First-principles data

r²SCAN predicts that a (111) slab of Pd₂Ni₆N [Fm3̄m] (12.7 Å slab) has a vacuum work function of 5.2 eV. HSE06 gives a (100) slab of Si₄CGe₃ [I4̄2m] (13.1 Å slab) a calculated E_g^dir of 0.451 eV.